formula	functional	remark	thermal conductivity (Allen-Feldman, 300 K) [W/m-K]	thermal diffusivity D at room temperature [mm²/s]
a-Ge30Sb37Se33 (at.%)	r2SCAN+rVV10	a learned potential made the glass; this method failed its lab check; its conductivities tend to be low	0.168	0.122